* cubic ZnPd2Ti [Fm-3m, no. 225], (211) surface plane: r²SCAN work function 4.09 eV
* Sr2Nb6OF16 [I4/m]: r²SCAN bulk modulus 29 GPa
* orthorhombic Ta3BiO9 [Pnma, no. 62]: r²SCAN net magnetic moment 0.00 μB per atom
* InAl4 [P-3], (0001) surface: r²SCAN work function 4.00 eV
* La4NiO8 [Cmmm]: the filling of voids (a learned potential's choice of filling) Li atoms taken up per formula unit 1
* zinc-blende AlAs: HSE06 net magnetic moment 0.00 μB per atom
* trigonal Nb2NiSrBa2O9 [P-3m1, no. 164]: r2SCAN, with faces that a learned potential relaxed and DFT didn't formation energy of a 5 nm particle, from slabs that a learned potential relaxed and DFT didn't -2.830 eV per atom
* Cu2HgGeSeS3 [Cm]: r²SCAN bulk modulus 73 GPa
* NiTi3O8 [Cmmm]: r2SCAN+U density 4.56 g/cm³, energy above competing phases 110 meV/atom
* orthorhombic Mg4Si7O18 [Cccm, no. 66]: r²SCAN net magnetic moment 0.00 μB per atom
* monoclinic Ta3Hf2C5 [C2/m, no. 12]: r²SCAN density 13.76 g/cm³, energy above competing phases 3 meV/atom, cohesive energy 8.35 eV/atom, states at Fermi level 0.27 per eV per atom
* monoclinic Al4Re7Mo [Cm, no. 8]: r²SCAN volume 14.3 Å³ per atom
* Mg2Cu3Si-type Co3Mn2Ge, (20-21) surface plane: r²SCAN surface energy 2.00 J/m²
* monoclinic IrNi3O8 [P2/m, no. 10]: r²SCAN density 7.38 g/cm³, energy above competing phases 57 meV/atom, cohesive energy 4.53 eV/atom, states at Fermi level 0.40 per eV per atom
* Ru2RhGe3 [P212121], (310) surface: r²SCAN surface energy 1.45 J/m²
* rhombohedral MoB6O12 [R-3, no. 148]: r2SCAN+rVV10 shear modulus 27 GPa, Young's modulus 56 GPa
* K2Pt2In [P-3m1]: r2SCAN+rVV10 density 7.33 g/cm³, cohesive energy 3.60 eV/atom, states at Fermi level 0.34 per eV per atom
* monoclinic Ti4Cu2O9 [C2/m, no. 12]: r2SCAN+U density 3.80 g/cm³, energy above competing phases 73 meV/atom
* Hf8C3N2 [C2/m]: r²SCAN formation energy -1.16 eV per atom
* triclinic Ba3HSi5B7O24 [P1, no. 1]: r²SCAN formation energy -2.85 eV per atom
* tetragonal TaNaCs2Te4 [I-42m, no. 121]: HSE06 theoretical least direct gap 2.03 eV
* tetragonal CuLiNaRbTe2 [P-4m2, no. 115], (001) surface plane: r2SCAN+rVV10 semilocal ionisation energy 1.49 eV, semilocal electron affinity -0.07 eV
* double perovskite TaInCa2O6, neutral vacant O site: HSE06 change of the net moment by a vacancy 0.00 μB
* monoclinic W24N47F [C2, no. 5]: r2SCANh theoretical band gap 0.95 eV